{"compound": "diamond cubic Si", "space_group": "Fd-3m", "system": "Nb on Si's site, charge 0, spin 1/2, about D2d symmetry, nucleus: Nb with 4 Si at 2.51 to 2.52 Å, part of the defect and with the most spin", "method": "HSE", "integrated spin magnetization in the atom's Voronoi volume [electrons]": 0.828, "s-orbital spin population in the atom's PAW sphere [electrons]": 0.009, "p contribution to the site's PAW-sphere spin magnetisation [electrons]": 0.002, "atomic d spin population ρd (PAW sphere) [electrons]": 0.653}